Simulation summary

With PBE+D3(BJ), we obtain for a free-standing 2D crystal of As₂Se₃ (P2₁/c) (2-layer-thick film) a mean nearest-neighbour (NN) spacing of 2.427 Å, an out-of-plane distance between the outermost atoms of 8.045 Å and a mean layer spacing of 4.882 Å.

Calculations on the Cu₃AuO₂ (0001) surface (R-3m) (5.8 Å thin film) with PBEsol yield a mean nearest-neighbour (NN) spacing of 1.900 Å, a z_max − z_min of the slab's atomic positions of 4.603 Å and a shortest nearest-neighbor distance of 1.800 Å.

Calculations on the In₅P₂Sb₃ (1 0 0) surface (Imm2) (8.9 Å thin film) with r2SCAN yield a mean nearest-neighbour (NN) spacing of 2.627 Å, a z_max − z_min of the slab's atomic positions of 7.600 Å and a shortest nearest-neighbor distance of 2.519 Å.

Calculations on the PdPtSi (1 0 0) surface (I-4m2) (6.0 Å thin film) with r2SCAN yield a mean nearest-neighbour (NN) spacing of 2.415 Å, a z_max − z_min of the slab's atomic positions of 3.981 Å and a shortest nearest-neighbor distance of 2.405 Å.

Calculations on the (11-20) surface of KO3Br (R3m) (6.0 Å film) with PBE yield a mean nearest-neighbour (NN) spacing of 1.899 Å, a z_max − z_min of the slab's atomic positions of 5.034 Å and a shortest nearest-neighbor distance of 1.682 Å.

With LDA, we obtain for the fcc Ru (0 0 1) surface (5.6 Å thin film) a mean nearest-neighbour (NN) spacing of 2.594 Å, a z_max − z_min of the slab's atomic positions of 3.598 Å and a shortest nearest-neighbor distance of 2.594 Å.

With r2SCAN, we obtain for the (110) surface of chalcopyrite CuGaS2 (I-42d) (5.6 Å film) a mean nearest-neighbour (NN) spacing of 2.228 Å, a z_max − z_min of the slab's atomic positions of 4.319 Å and a shortest nearest-neighbor distance of 2.178 Å.

Calculations on the (10-10) surface of breithauptite (NiSb) (P63/mmc) (13.6 Å film) with PBEsol yield a mean nearest-neighbour (NN) spacing of 2.529 Å, a z_max − z_min of the slab's atomic positions of 12.19 Å and a shortest nearest-neighbor distance of 2.484 Å.